First-principles data

According to r²SCAN, Rb<sub>2</sub>PtF<sub>6</sub> [P-3m1] (at 300 K) has a median free path (heat carriers) of 6.8 nm, a median speed (heat carriers) of 1.5 km/s and a median lifetime (heat carriers) of 4.3 ps.

According to r²SCAN, Y6Pt13Ga4 [Im-3m] has a highest mode slope of 3.3 cm-1/GPa, a highest mode Gruneisen parameter of 2.21, a least Gruneisen parameter of modes from 50 cm-1 of 0.2 and a bulk modulus of 158 GPa.

According to r²SCAN, rock salt LiH (at 300 K) has a cubic forces at classical thermal displacements percent of harmonic of 20, a four phonon percent of heat carrying phonons scattering of 15 and a tunnelling percent of conductivity of 1.

According to r²SCAN, TaBe<sub>3</sub> [R-3m] has a mean on site force constant (Ta) of 275 N/m and a mean on site force constant (Be) of 147 N/m.